First-principles data

Compound & Symmetry & Method & Cell volume per atom [Å^3/atom] \\
\hline
tetragonal YScPb & #139 & PBEsol & 26 \\